DFT results

## orthorhombic Ca-La-Pd compound CaLa2Pd(100) surface in Pnma, #62, slab thickness = 11.1 Å
DFT-HSE06 results
remark: doubtful: it includes the strain energy of another functional's geometry
γ_surf: 0.84 J m⁻²

## tetragonal Pt-Au-Ag compound PtAu4Ag4(001) surface in I4/mmm, #139, slab thickness = 6.2 Å
DFT-HSE06 results
remark: doubtful: the k-mesh, or the interpolation on it, may be too coarse
electronic density of states near the Fermi level (within about 0.2 eV): 0.281 states/eV per atom

## rhombohedral AsP in R-3m, #166, nanosheet, thickness 1 layer
r2SCAN+D3(BJ) results
cleavage energy: 0.38 J m⁻²

## Pt2Pd8Sn in C2/m, (001) surface, 17.8 Å film
DFT-PBEsol results
work function φ: 5.03 eV

## rhombohedral ruthenium iridium oxide (RuIr3O8) in R-3, #148, V_Ir[0] center, 24-atom supercell
DFT-r2SCAN results
mean radial displacement of the defect's first coordination shell (positive outward): 0.194 Å
maximum atomic displacement in the host lattice: 0.219 Å

## rhombohedral Ta-Nb compound Ta6Nb(10-11) surface in R-3, #148, slab thickness = 8.2 Å
HSE12s results
calculated band-gap energy: 0.00 eV

## Cu in Fm-3m, V substituting for Cu, 12.5% V
HSE12s results
electronic density of states near the Fermi level (within about 0.4 eV): 0.275 states/eV per atom
electron spin polarization in an energy window around EF: -10.28 %
net μ_spin per cell: 2.898 μB
max. atomic spin moment ms: 2.529 μB

## orthorhombic CaMnOS(100) surface in Cmc2_1, #36, slab thickness = 7.5 Å
DFT-HSE06 results
remark: not the ground state; doubtful: the cells may differ in a second way, such as a distortion that only some of them made, so their differences needn't come from the stated change
VBM depth below vacuum: 4.69 eV

## rhombohedral sodium calcium tantalum nitride (NaCa3Ta4N8) in R-3m, #166
DFT-PBEsol results
atomic volume: 11.8 A^3/atom

## tetragonal W2SO5 in P4mm, #99
DFT-r2SCAN results
formation energy: -1.92 eV atom⁻¹

## W-Cr compound WCr2, (10-10)-oriented film, ca. 8 Å thick, outermost chromium exchanged for vanadium
DFT-PBEsol results
calculated band-gap energy: 0.00 eV

## wurtzite cadmium(II) sulfide in P6_3mc, #186, Te_Cd center, on 1 of 24 sublattice sites
PET-MAD-S 1.6 (machine-learned potential) results
substitution energy: 3.56 eV